r2SCAN predicts that monoclinic GaPd3Ba [No. 8] has a formation energy of -0.60 eV/atom.
r2SCAN predicts that tetragonal PuPaO4 [No. 141] has a formation energy of -3.86 eV/atom.
r2SCAN gives orthorhombic SnNb2Ti [No. 40] a formation energy of -0.26 eV/atom.
r2SCAN+rVV10 gives triclinic Ag2BaSiTeSe3 [No. 1] a formation energy of -0.83 eV/atom.
r2SCAN+rVV10 predicts that triclinic C15H14N2O6 [No. 2] has a formation energy of -0.28 eV/atom.
r2SCAN gives tetragonal Sn4Cu3RhSr2 [No. 115] a formation energy of -0.42 eV/atom.
r2SCAN predicts that SrMgCuSn2 [I-4m2] has a formation energy of -0.40 eV/atom.
r2SCAN predicts that Mg2NiAg [P4/mmm] has a formation energy of -0.09 eV/atom.
r2SCAN gives trigonal Sr6N3H2I [No. 164] a formation energy of -0.93 eV/atom.
r2SCAN+U gives chiolite-type Cr3Na5F14 a formation energy of -3.07 eV/atom.
r2SCAN gives monoclinic PuCdLiO5 [No. 15] a formation energy of -2.04 eV/atom.
r2SCAN predicts that orthorhombic Co4YLa [No. 47] has a formation energy of -0.04 eV/atom.
r2SCAN gives monoclinic Zn5Rh2Sr5 [No. 12] a formation energy of -0.28 eV/atom.
r2SCAN gives hexagonal Al9Mn2Ca [No. 191] a formation energy of -0.16 eV/atom.
r2SCAN+rVV10 predicts that Sb2CNH3F14 [P21/m] has a formation energy of -2.05 eV/atom.
r2SCAN+rVV10 predicts that orthorhombic Bi2Na8Te [No. 71] has a formation energy of -0.64 eV/atom.
r2SCAN gives monoclinic OsCuO4 [No. 13] a formation energy of -0.96 eV/atom.
r2SCAN predicts that monoclinic Li6YbB3O9 [No. 14] has a formation energy of -2.61 eV/atom.
r2SCAN+U predicts that rhombohedral URb2CsF6 [No. 146] has a formation energy of -3.32 eV/atom.
r2SCAN predicts that orthorhombic Rh5NiSc6 [No. 71] has a formation energy of -0.96 eV/atom.
r2SCAN predicts that tetragonal CsBr2F11 [No. 140] has a formation energy of -1.32 eV/atom.
r2SCAN predicts that rhombohedral TcCsF6 [No. 166] has a formation energy of -2.62 eV/atom.
r2SCAN+rVV10 gives PrHoH2Br4 [P-6m2] a formation energy of -1.75 eV/atom.
r2SCAN+rVV10 predicts that Fr2LiEuCl6 [Fm-3m] has a formation energy of -2.35 eV/atom.
r2SCAN predicts that rhombohedral Ir3ScBa4O12 [No. 166] has a formation energy of -2.25 eV/atom.
r2SCAN predicts that monoclinic PuPb2SrO6 [No. 12] has a formation energy of -2.26 eV/atom.
r2SCAN gives Co7Rh [P-6m2] a formation energy of 0.03 eV/atom.
r2SCAN gives tetragonal SnZn2Ag9 [No. 123] a formation energy of 0.01 eV/atom.
r2SCAN predicts that CaBi2NpO8 [Cmmm] has a formation energy of -2.11 eV/atom.
r2SCAN gives orthorhombic NiNbB [No. 63] a formation energy of -0.59 eV/atom.
r2SCAN predicts that tetragonal Rh5Zr4Y [No. 123] has a formation energy of -0.83 eV/atom.
r2SCAN gives monoclinic GaCu2Ca2 [No. 15] a formation energy of -0.28 eV/atom.